1. 4H-silicon carbide, vanadium on the silicon site complexed with scandium on the silicon site, 4H polytype, charge +1, spin 1/2, on the quasi-cubic site of Si and the quasi-cubic site of Si, about C1 symmetry, nucleus: C with 4 Si at 1.90 to 1.95 Å and 1 Sc at 2.94 Å, 3.17 Å from the atom with the most spin: r²SCAN on HSE06 geometries (remark: in a test radical the isotropic part was over 25% off the all-electron value) isotropic HFCC for ¹³C 7.42 MHz, ¹³C anisotropic hyperfine parameter b (A∥ = a + 2b) 3.49 MHz
2. cubic diamond (carbon), V_C–V_C pair, charge -1, spin 1/2, about Cs symmetry, nucleus: C with 3 C at 1.50 to 1.51 Å, 3.05 Å from the atom with the most spin: PBEsol on HSE06 geometries (remark: may be spin-contaminated) isotropic HFCC for ¹³C 110 MHz, ¹³C anisotropic hyperfine parameter b (A∥ = a + 2b) 24.5 MHz, local spin population from Voronoi analysis 0.238 electrons